Computed values

At the PBEsol ΔSCF on r²SCAN+rVV10 geometries level, a C atom (in C4H11O3Si; bonded to 3 H and C; one of 2 alike) of the adsorbed product of the step O-Si(OEt)3* + H2O → O-Si(OH)(OEt)2* + EtOH (earlier: Si(OEt)4 binds at O-H and loses OEt as EtOH) on hydroxylated monoclinic HfO2(-111), with 2.3 terminal OH and 2.3 bridging OH per nm² (coverage 0.76 per nm²) (remark: not checked against measurements; the product may have lower forms) shows a core-level C 1s binding-energy shift relative to C bonded to 3 H and C in gaseous Si(OEt)4 of -0.76 eV.
At the PBEsol ΔSCF on r²SCAN+rVV10 geometries level, a C atom (bonded to 2 H, O and C; C-O 1.40 Å, C-C 1.52 Å) of intact adsorbed Ti(OEt)4 on hydroxylated α-Al2O3(0001), with 15.3 bridging OH per nm² (coverage 0.73 per nm²) (remark: not checked against measurements) shows a core-level C 1s binding-energy shift (relative to C bonded to 2 H, O and C in gaseous Ti(OEt)4) of -0.20 eV.
According to r²SCAN ΔSCF on r²SCAN+rVV10 geometries, a C atom (bonded to H and 2 C, and to Al of the surface) of intact adsorbed CoCp(CO)2 on Al(111) (clean surface) (coverage 0.91 per nm²) (remark: not checked against measurements; partly dissociated, with a bond stretched by over 18%) has a core-level C 1s binding-energy shift (relative to C bonded to H, 2 C and Co in gaseous CoCp(CO)2, after adding the adsorbate-free surface's work function) of -3.18 eV, an initial-state part of the C 1s shift (relative to C bonded to H, 2 C and Co in gaseous CoCp(CO)2, after adding the adsorbate-free surface's work function) of -0.95 eV and a final-state (screening) part of the C 1s shift (relative to C bonded to H, 2 C and Co in gaseous CoCp(CO)2, after adding the adsorbate-free surface's work function) of -2.23 eV.
According to RPBE ΔSCF on r²SCAN+rVV10 geometries, a C atom (in C5H7O; bonded to 3 H and C; one of 2 alike) of reacted acetylacetone (enol) (split into C5H7O (on Ta) and OH (on Ta)) on TaN(100) (cubic, clean, distorted) (coverage 0.65 per nm²) (remark: not checked against measurements; the thin slab distorts; the surface is metastable, as it has a lower form; the slab is probably too thin, so it may be 0.4 eV off; other products may be lower) has a core-level C 1s binding-energy shift (relative to C bonded to 3 H and C in gaseous Hacac, a mean over 2 such atoms, after adding the adsorbate-free surface's work function) of -3.02 eV.
According to r²SCAN ΔSCF on r²SCAN+rVV10 geometries, a C atom (in C12H14Hf; bonded to 3 C and Hf; one of 2 alike) of the adsorbed product of the step O-Hf(MeCp)2(OMe)* + H → O-Hf(MeCp)2* + MeOH (earlier: Hf(MeCp)2Me(OMe) binds at O-H and loses Me as CH4) on α-cristobalite SiO$_{2}$ (101) with silanol number α$_{OH}$ = 4.9 nm⁻² (single silanols) (coverage 0.61 per nm²) (remark: not checked against measurements; the product may have lower forms) has a core-level C 1s binding-energy shift (relative to C bonded to 3 C and Hf in gaseous Hf(MeCp)2Me(OMe)) of 0.00 eV.
According to HSE06 ΔSCF on r²SCAN geometries, the S$_\text{C}$–v$_\text{C}$ center in C [Fd$\bar{3}$m] (charge 0, atom: C with 3 C at 1.51 to 1.57 Å and 1 S at 1.95 Å, 1.9 Å from the defect) (remark: such values missed their lab check; one k-point can split like atoms by about 0.3 eV) has a C 1s binding energy shift with respect to the pristine bulk of -0.81 eV.
According to RPBE ΔSCF on r²SCAN+rVV10 geometries, a C atom (bonded to 3 H and Si; one of 3 alike) of intact adsorbed SiMe3(NMe2) on pristine RuAl (110) facet (coverage 1.00 per nm²) (remark: not checked against measurements; the hole is probably overscreened in this small cell; a charge-transfer final state, so the main line may lie higher) has a core-level C 1s binding-energy shift (relative to C bonded to 3 H and Si in gaseous SiMe3(NMe2), after adding the adsorbate-free surface's work function) of 0.02 eV.
According to PBEsol ΔSCF on r²SCAN+rVV10 geometries, a C atom (in C2H5Zn; bonded to 2 H, C and Zn) of the adsorbed product of the step O-H* + ZnEt2 → O-ZnEt* + C2H6 on hydroxylated SnO$_{2}$(110) surface of rutile carrying 4.7 terminal plus 4.7 bridging OH per nm² (coverage 0.78 per nm²) (remark: not checked against measurements; the product may have lower forms) has a C 1s core-level shift vs. C bonded to 2 H, C and Zn in gas-phase ZnEt2 of -0.67 eV.
At the HSE06 ΔSCF on r²SCAN+rVV10 geometries level, a C atom (in C5H7NiO2; bonded to 3 H and C; one of 2 alike) of the adsorbed product of the step Si-H* + Ni(acac)2 → Si-Ni(acac)* + Hacac on Si(100)-(2×1), with one H on each dimer atom (coverage 0.85 per nm²) (remark: not checked against measurements; the product may have lower forms) shows a core-level C 1s binding-energy shift (relative to C bonded to 3 H and C in gaseous Ni(acac)2) of -0.82 eV.
At the r²SCAN ΔSCF on r²SCAN+rVV10 geometries level, a C atom (in C6H14NSi; bonded to 3 H and C; one of 2 alike) of reacted SiH3(NiPr2) (split into C6H14NSi (on N and Si), H (on Si) and 2 × H (on N)) on β-Si$_{3}$N$_{4}$ (0001) surface without adsorbates (coverage 0.67 per nm²) (remark: not checked against measurements; the surface is metastable, as it has a lower form; other products may be lower) shows a C 1s binding energy minus that of C bonded to 3 H and C in gaseous SiH$_{3}$(NiPr$_{2}$) of -0.28 eV, a ΔBE_initial-state(C 1s) vs. C bonded to 3 H and C in SiH$_{3}$(NiPr$_{2}$)(g) of 0.67 eV and a relaxation contribution to the C 1s chemical shift, referenced to carbon bonded to 3 H and one C in the free SiH$_{3}$(NiPr$_{2}$) molecule of -0.95 eV.
At the r²SCAN ΔSCF on r²SCAN+rVV10 geometries level, a C atom (bonded to 3 H and N; one of 8 alike) of intact adsorbed Zr(NMe2)4 on Mo(110) (clean surface) (coverage 0.89 per nm²) (remark: not checked against measurements) shows a core-level C 1s binding-energy shift (relative to C bonded to 3 H and N in gaseous Zr(NMe2)4, a mean over 8 such atoms, after adding the adsorbate-free surface's work function) of -0.61 eV, an initial-state part of the C 1s shift (relative to C bonded to 3 H and N in gaseous Zr(NMe2)4, a mean over 8 such atoms, after adding the adsorbate-free surface's work function) of 1.88 eV and a final-state (screening) part of the C 1s shift (relative to C bonded to 3 H and N in gaseous Zr(NMe2)4, a mean over 8 such atoms, after adding the adsorbate-free surface's work function) of -2.49 eV.
At the RPBE ΔSCF on r²SCAN+rVV10 geometries level, a C atom (bonded to H, C and 2 Co, and to Ti of the surface) of intact adsorbed dicobalt hexacarbonyl tert-butylacetylene on bare C54-phase TiSi$_{2}$(001) (coverage 0.64 per nm²) (remark: not checked against measurements; the thin slab distorts; the surface is metastable, as it has a lower form; partly dissociated, with a bond stretched by over 18%) shows a core-level C 1s binding-energy shift (relative to C bonded to H, C and 2 Co in gaseous CCTBA, after adding the adsorbate-free surface's work function) of -2.86 eV.
According to r²SCAN ΔSCF on HSE06 geometries, a C atom (bonded to 4 Si at 1.86 to 1.90 Å; 3.2 Å from the defect's centre; 0.7 Å into the 4H-SiC from the interface at the C face (000-1) of 4H-SiC) at Si on C's site (charge 0; 0.4 Å into the 4H-SiC from the interface at the C face (000-1) of 4H-SiC) in a stack of SiO2 on the polar faces of 4H-SiC (remark: atoms' shifts narrowly missed their lab check; one small model of the interface) has a C 1s XPS chemical shift from the mean binding energy in the defect-free 4H-SiC interior of 0.08 eV.
At the RPBE ΔSCF on r²SCAN+rVV10 geometries level, a C atom (in C3CoNO4; bonded to O, and to O and Ir of the surface) of reacted Co(CO)3(NO) (split into C2CoNO3 (on Ir) and CO (on Ir and O)) on O-covered Ir(111) (0.25 ML, fcc sites, 2×2) (coverage 0.98 per nm²) (remark: not checked against measurements; other products may be lower) shows a C 1s BE shift (adsorbate-free surface WF added, ref. C bound to O and Co in Co(CO)$_{3}$(NO) gas) of -1.61 eV.
At the r²SCAN ΔSCF on r²SCAN+rVV10 geometries level, a C atom (in C9H24NO3Si, which has no bond to the surface; bonded to 3 H and C; one of 3 alike) of reacted (3-aminopropyl)triethoxysilane (turned into C9H24NO3Si (with H from the slab, with no bond to the surface)) on Ru(0001)-(1×1)-H with H in all fcc hollows (coverage 0.63 per nm²) (remark: not checked against measurements; other products may be lower; the hole is probably overscreened in this small cell) shows a core-level C 1s binding-energy shift (relative to C bonded to 3 H and C in gaseous APTES, after adding the adsorbate-free surface's work function) of -0.02 eV.
At the HSE06 ΔSCF on r²SCAN+rVV10 geometries level, a C atom (bonded to 3 H and N; one of 6 alike) of intact adsorbed HfCp(NMe2)3 on hydroxylated monoclinic ZrO$_{2}$ ($\bar{1}$11) facet with 4.5 μ-OH groups per nm² (coverage 0.75 per nm²) (remark: not checked against measurements; partly dissociated, with a bond stretched by over 18%; at best metastable, as a reacted form is lower; a bond of the surface opens) shows a carbon 1s binding energy relative to that of C bonded to 3 H and one N in cyclopentadienyl tris(dimethylamino)hafnium vapour of -1.11 eV.
At the PBEsol ΔSCF on r²SCAN+rVV10 geometries level, a C atom (in C2H5; bonded to 2 H and C, and to O of the surface) of reacted GaEt3 (split into C4H10Ga (on O) and C2H5CuO (with CuO from the slab, with no bond to the surface)) on bare Cu2O(111) (coverage 0.81 per nm²) (remark: not checked against measurements; another termination may be more stable; the surface is metastable, as it has a lower form; includes a rearrangement of the slab; other products may be lower) shows a C 1s core-level shift vs. C bonded to 2 H, C and Ga in gas-phase GaEt3 of 1.33 eV.
According to r²SCAN ΔSCF on r²SCAN+rVV10 geometries, a C atom (bonded to 3 H and N; C-N 1.48 Å; one of 2 alike) of intact adsorbed Ta(NMe2)5 on NiSi(010) (clean surface, Pnma indexing, b = shortest axis) (coverage 0.44 per nm²) (remark: not checked against measurements; the thin slab distorts; the surface is metastable, as it has a lower form; at best metastable, as a reacted form is lower) has a C 1s XPS chemical shift vs. C bonded to 3 H and N in gas-phase Ta[N(CH3)2]5 (adsorbate-free surface work function added) of -0.35 eV, an initial-state part of the C 1s shift (relative to C bonded to 3 H and N in gaseous Ta(NMe2)5, after adding the adsorbate-free surface's work function) of 1.50 eV and a final-state (screening) part of the C 1s shift (relative to C bonded to 3 H and N in gaseous Ta(NMe2)5, after adding the adsorbate-free surface's work function) of -1.85 eV.
At the PBEsol ΔSCF on r²SCAN+rVV10 geometries level, a C atom (bonded to 3 H and N; one of 6 alike) of intact adsorbed HfCp(NMe2)3 on bare Cu(111) (coverage 0.67 per nm²) (remark: not checked against measurements) shows a chemical shift ΔE$_{b}$ of the C 1s core level, vacuum-referenced by adding the adsorbate-free surface's work function, relative to C bound to 3 H and N in an isolated HfCp(NMe2)3 molecule of -0.30 eV.
At the RPBE ΔSCF on r²SCAN+rVV10 geometries level, a C atom (in C6H18N3Ti; bonded to 2 H, N and C; one of 2 alike) of the adsorbed product of the step N-Ti(NEtMe)3* + NH3 → N-Ti(NH2)(NEtMe)2* + HNEtMe (earlier: Ti(NEtMe)4 binds at N-H and loses NEtMe as HNEtMe) on NH-terminated TiN(111) (1 ML of NH on the sites of the next N layer) (coverage 1.08 per nm²) (remark: not checked against measurements; an idealized termination; the product may have lower forms; the hole is probably overscreened in this small cell) shows a core-level C 1s binding-energy shift (relative to C bonded to 2 H, N and C in gaseous Ti(NEtMe)4, after adding the adsorbate-free surface's work function) of -2.17 eV.
According to CCSD(T) with a fixed core hole on r²SCAN+rVV10 geometries, a C atom (bonded to H, O and 2 C) of gaseous isopropanol (iPrOH) (isolated molecule) has a XPS chemical shift of C 1s vs. C bonded to 4 H in CH$_{4}$(g) of 1.35 eV.
According to PBEsol ΔSCF on r²SCAN+rVV10 geometries, a C atom (bonded to 3 H and C; C-C 1.53 Å; one of 2 alike) of intact adsorbed AlEt3 on W(110) (clean surface) (coverage 0.88 per nm²) (remark: not checked against measurements; at best metastable, as a reacted form is lower) has a core-level C 1s binding-energy shift (relative to C bonded to 3 H and C in gaseous AlEt3, after adding the adsorbate-free surface's work function) of -0.82 eV.
According to PBEsol ΔSCF on r²SCAN+rVV10 geometries, a C atom (bonded to 3 H and N; 1.5 Å above the adsorbate-free surface's top heavy atom; one of 2 alike) of intact adsorbed Hf(NEtMe)4 on C-type (bixbyite) In$_{2}$O$_{3}$(111) without adsorbates (coverage 0.56 per nm²) (remark: not checked against measurements) has a C 1s core-level shift (CLS) vs. C bonded to 3 H and N in gas-phase TEMAH, averaged over 4 such atoms of 0.14 eV.
According to r²SCAN ΔSCF on r²SCAN+rVV10 geometries, a C atom (in C5H8InO3; bonded to O and 2 C; one of 2 alike) of the adsorbed product of the step O-In(acac)2* + H2O → O-In(OH)(acac)* + Hacac (earlier: In(acac)3 binds at O-H and loses acac as Hacac) on amorphous InGaZnO4 with 6.9 OH per nm² (coverage 0.86 per nm²) (remark: not checked against measurements; one small patch, and a learned potential made the glass; the surface is metastable, as it has a lower form; the product may have lower forms) has a core-level C 1s binding-energy shift (relative to C bonded to O and 2 C in gaseous In(acac)3) of -0.65 eV, an initial-state part of the C 1s shift (relative to C bonded to O and 2 C in gaseous In(acac)3) of 0.19 eV and a final-state (screening) part of the C 1s shift (relative to C bonded to O and 2 C in gaseous In(acac)3) of -0.84 eV.
At the r²SCAN ΔSCF level, C on O's site next to Ga on Hf's site in HfZrO4 [Pc] (polar orthorhombic phase, Hf and Zr in alternate (001) planes, charge +3, on the O site with 2 Zr at 2.04 to 2.16 Å and 1 Hf at 2.13 Å, atom: C with 3 O at 1.41 to 1.44 Å, 1 Ga at 1.94 Å, 1 Hf at 2.82 Å and 1 Zr at 2.84 Å, part of the defect) (remark: such values missed their lab check) shows a C 1s BE shift referenced to the carbon-on-oxygen defect with charge -2 of 8.78 eV, a C 1s initial-state CLS vs. C_O (q = -2) of 7.64 eV and a core-hole screening contribution to the C 1s binding-energy shift with respect to substitutional C_O with charge -2 of 1.14 eV.
At the HSE06 ΔSCF on r²SCAN geometries level, the Be$_\text{Ga}$–C$_\text{O}$ center in β-Ga$_{2}$O$_{3}$ (charge +1, on the O site with 3 Ga at 1.84 to 1.94 Å and the Ga site with 4 O at 1.84 to 1.87 Å, atom: C with 1 O at 1.28 Å, 1 Be at 1.68 Å and 1 Ga at 2.04 Å, part of the defect) (remark: such values missed their lab check) shows a C 1s core-level binding energy shift relative to interstitial C in charge state +4 of -6.61 eV.
At the r²SCAN ΔSCF on r²SCAN+rVV10 geometries level, a C atom (in C4F6; bonded to 2 F and C) of reacted hexafluorobutadiene (inserted into a surface Ge-Si bond) on Si0.5Ge0.5(100), with OH on each dimer's Si and H on its Ge, on alternate sides of the row (coverage 0.82 per nm²) (remark: not checked against measurements; one random arrangement of the alloy; other products may be lower; less sure, as electrons probably drifted into a level that the hole pulls down) shows a C 1s binding energy minus that of C bonded to 2 F and C in gaseous C$_{4}$F$_{6}$ of -2.19 eV and a relaxation contribution to the C 1s chemical shift, referenced to carbon bonded to 2 F and one C in the free C$_{4}$F$_{6}$ molecule of -1.76 eV.
According to PBEsol ΔSCF on r²SCAN+rVV10 geometries, a C atom (bonded to H and 2 C; one of 4 alike) of intact adsorbed benzotriazole on bare Ge(100), with buckled dimers (p(2×2)) (coverage 0.78 per nm²) (remark: not checked against measurements; less sure, as electrons probably drifted into a level that the hole pulls down) has a core-level C 1s binding-energy shift (relative to C bonded to H and 2 C in gaseous benzotriazole, a mean over 4 such atoms) of -0.28 eV.
At the r²SCAN ΔSCF on r²SCAN+rVV10 geometries level, a C atom (bonded to 3 H and C) of intact adsorbed acetic acid on amorphous Ta$_{2}$O$_{5}$ with 4.7 OH groups/nm² (coverage 0.79 per nm²) (remark: not checked against measurements; one small patch, and a learned potential made the glass; the surface is metastable, as it has a lower form; at best metastable, as a reacted form is lower) shows a C 1s binding energy minus that of C bonded to 3 H and C in gaseous AcOH of -1.08 eV, a ΔBE_initial-state(C 1s) vs. C bonded to 3 H and C in AcOH(g) of 0.21 eV and a relaxation contribution to the C 1s chemical shift, referenced to carbon bonded to 3 H and one C in the free AcOH molecule of -1.29 eV.
At the RPBE ΔSCF on r²SCAN+rVV10 geometries level, a C atom (bonded to H, 2 C and Zr; one of 5 alike) of intact adsorbed ZrCp(NMe2)3 on Rh(111) (clean surface) (coverage 1.01 per nm²) (remark: not checked against measurements; the hole is probably overscreened in this small cell; a charge-transfer final state, so the main line may lie higher) shows a core-level C 1s binding-energy shift (relative to C bonded to H, 2 C and Zr in gaseous ZrCp(NMe2)3, after adding the adsorbate-free surface's work function) of 0.19 eV.
At the HSE06 ΔSCF on r²SCAN+rVV10 geometries level, a C atom (in C2H5Zn; bonded to 2 H, C and Zn) of the adsorbed product of the step ZnEt2 → ZnEt* + Et* on pristine InAs (110) facet (coverage 0.64 per nm²) (remark: not checked against measurements; the product may have lower forms) shows a C 1s core-level shift vs. C bonded to 2 H, C and Zn in gas-phase ZnEt2 of -0.90 eV.
At the HSE06 ΔSCF on r²SCAN geometries level, the C$_\text{Si}$–P$_\text{Si}$ center in 4H-SiC (4H polytype, charge -1, on the Si site with 4 C at 1.88 to 1.89 Å, atom: C with 1 P at 1.70 Å and 2 Si at 1.81 to 1.82 Å, 1.7 Å from the defect) (remark: such values missed their lab check) shows a C 1s core-level shift relative to the same site in the perfect crystal of -1.41 eV and a C 1s BE shift referenced to the mean over C sites in the pristine host of -1.44 eV.